crystal, space group, method, result
C13H15Cl2NO3Ru, P-1, r2SCAN+rVV10 shifted to the HSE06 gap, refractive index at long wavelengths 1.80; electronic permittivity 3.25; refractive index at 589 nm 1.85; birefringence at long wavelengths 0.150; birefringence at 589 nm 0.170; Abbe number 23
Sc3MgPt4, P4/mmm, r2SCAN, "electrons per atom (filled shells, Sc 3d) 1.8; band centre from the Fermi level (filled shells, Sc 3d) -3.14 eV; electrons per atom (filled shells, Pt 5d) 9.1; band centre from the Fermi level (filled shells, Pt 5d) -3.72 eV"
CsAgMgTe2, I-4m2, r2SCAN+rVV10 shifted to the HSE06 gap, refractive index at long wavelengths 2.41; electronic permittivity 5.82; refractive index at 589 nm 2.61; birefringence at long wavelengths 0.010; birefringence at 589 nm 0.019; onset of direct absorption at 1 per μm 2.63 eV
MgZnGa2, Pnma, r2SCAN, absorption of a small sphere in water (400 to 700 nm) 5.5 μm²/μm³; absorption of a small sphere in water (700 to 1350 nm) 2.5 μm²/μm³
La2Pt4GeAs3, P-4m2, r2SCAN, states at the Fermi level 0.37 per eV per atom
YInWO6, P42nm, r2SCAN, mean Bader basin volume (Y) 12.4 Å³; mean Bader basin volume (In) 11.8 Å³; mean Bader basin volume (W) 8.6 Å³; mean Bader basin volume (O) 13.9 Å³
SrYIrO6, P-31c, HSE06, sizes of the largest moments within atomic spheres (Ir) 0.80 μB; sizes of the largest moments within atomic spheres (O) 0.12 μB
BaAu2ZnAl, I-4m2, r2SCAN, shear modulus 14.9 GPa; Young's modulus 41.3 GPa; Poisson ratio 0.38; density 8.98 g/cm³; hydrostatic bulk modulus 58.2 GPa; universal anisotropy index 2.4
GdHO, F-43m, r2SCAN shifted to the HSE06 gap, onset of direct absorption at 10 per μm 5.01 eV; direct absorption at 589 nm 0.00 per μm; efficiency of an ideal solar cell 0.5 μm thick by direct absorption 0.0 %
C14H11NO4S, P-1, r2SCAN+rVV10 shifted to the HSE06 gap, refractive index at long wavelengths 1.77; electronic permittivity 3.12; refractive index at 589 nm 1.81; birefringence at long wavelengths 0.226; birefringence at 589 nm 0.258; Abbe number 22
SrLaAg2Ge2, P-3m1, r2SCAN, field gradient Vzz (Sr) -2.10 ×10²¹ V/m²; field gradient's asymmetry (Sr) 0.00; quadrupole coupling size (Sr) 15.5 MHz; highest NQR line (Sr) 2.58 MHz; field gradient Vzz (La) 1.99 ×10²¹ V/m²; field gradient's asymmetry (La) 0.00
TiNiAl, Amm2, r2SCAN, formation energy -0.5 eV per atom
Na4Dy3TmSe8, R-3m, r2SCAN+rVV10, electron mass (in the ab plane) 0.48 m_e; electron mass (along c) 0.71 m_e
Sc8CoAl3, P63mc, r2SCAN, mean Bader charge (Sc) 1.26 e; mean Bader charge (Co) -3.10 e; mean Bader charge (Al) -2.34 e
Ca2TeO5, P21/c, r2SCAN shifted to the HSE06 gap, refractive index at long wavelengths 1.83; electronic permittivity 3.35; refractive index at 589 nm 1.86; birefringence at long wavelengths 0.029; birefringence at 589 nm 0.029; Abbe number 44
KCd2AlF8, P2/m, r2SCAN shifted to the HSE06 gap, onset of direct absorption at 1 per μm 6.60 eV; computed onset above band gap 0.90 eV; onset of direct absorption at 10 per μm 7.41 eV; direct absorption at 589 nm 0.00 per μm; efficiency of an ideal solar cell 0.5 μm thick by direct absorption 0.0 %